First-principles data

We ran r2SCAN+rVV10 on the reaction HfCl4 → HfCl3* + Cl* at a full inhibitor layer of benzotriazole (bound by benzotriazole + OH* → C6H4N3* + H2O; 4.2 per nm²), less one molecule per cell, on amorphous HfO₂ surface with an OH density of 6.7 nm⁻² (1.19 nm² periodic slab model) (remark: not checked against measurements; from a constrained structure, not a true saddle; one patch of a glass that a learned potential made; the top may be a constrained point on the way into the layer) and found that its apparent barrier (transition state vs. separated reactants) is -0.32 eV and its ΔE_TS = E_TS(with inhibitor) − E_TS(without inhibitor), best site on each surface is 1.95 eV.
When the reaction [C12H28NSi]* + Ru(EtCp)2 → EtCp* + [C12H28NSi]Ru(EtCp)* (Ru(EtCp)2 = bis(ethylcyclopentadienyl)ruthenium) at a full inhibitor layer of (dimethylamino)dimethyl(octyl)silane (bound by SiMe2(nOct)(NMe2) → SiC12H28N* + ½ H2; 1.9 per nm²) on bare Ru(0001) (1.57 nm² cell) is calculated with optB88-vdW//r2SCAN+rVV10 (remark: not checked against measurements; from a constrained structure, not a true saddle), the apparent barrier (transition state vs. separated reactants) is 3.24 eV and the activation barrier from the adsorbed state is 4.60 eV.
We ran rev-vdW-DF2//r2SCAN+rVV10 on the reaction Hf(NEtMe)4 → C12H31HfN4* + H* (by C-H scission; Hf(NEtMe)4 = tetrakis(ethylmethylamido)hafnium) at a full inhibitor layer of butanethiol (bound by BuSH → C4H9S* + ½ H2; 6.1 per nm²) on clean W(110) surface (1.48 nm² periodic slab model) (remark: not checked against measurements; from a constrained structure, not a true saddle) and found that its apparent barrier (transition state vs. separated reactants) is 6.16 eV, its activation barrier from the adsorbed state is 6.67 eV and its ΔE_TS = E_TS(with inhibitor) − E_TS(without inhibitor), best site on each surface is 8.98 eV.
We ran rev-vdW-DF2//r2SCAN+rVV10 on the reaction Ru(EtCp)2 → C14H17Ru* + H* (by C-H scission, on the surface's metal atoms; Ru(EtCp)2 = bis(ethylcyclopentadienyl)ruthenium) at a full inhibitor layer of 1-octanethiol (bound by OctSH → C8H17S* + ½ H2; 5.6 per nm²) on TiN (100), bare (1.78 nm² periodic slab model) (remark: not checked against measurements; from a constrained structure, not a true saddle) and found that its apparent barrier (transition state vs. separated reactants) is 6.89 eV and its ΔE_TS = E_TS(with inhibitor) − E_TS(without inhibitor), best site on each surface is 6.40 eV.